Q: What does r²SCAN+rVV10 give for PdTeSe (P213) (remark: doubtful: it includes the strain energy of another functional's geometry)?
A: The enthalpy of mixing ΔH_mix from the Pa-3 end members PdTe2 and PdSe2 is -4.012 meV per atom.